Calculations on an O atom (bonded to 3 In and 1 Ga; 3.07 Å from the defect) at an O vacancy holding one H (charge +1; as H on metal; the missing O was bonded to 2 In and 1 Zn; nearest metals Zn at 2.1 Å, In at 2.1 Å, In at 2.1 Å, Ga at 3.0 Å and Zn at 3.5 Å) in InGaZnO$_4$ quenched into the amorphous state at 3 K ps⁻¹ with LAK on r²SCAN geometries (remark: such values missed their lab check; a learned potential made the glass) yield a ¹⁷O QCC (C_Q) of 2.01 MHz.